| crystal | functional | nearest Cu neighbor distance at the minimum-energy binding site [Å] | elevation above the unadsorbed surface's outermost atom at the energetically lowest site [Å] | Bader charge at the lowest-energy site [e] | Hirshfeld spin moment (absolute value) of the adsorbed atom at its global-minimum adsorption site [μB] |
|---|---|---|---|---|---|
| single Cu adatom on Cu(100) at +1.5% biaxial strain | r2SCAN+rVV10 | 2.37 | 1.51 | -0.03 | 0.00 |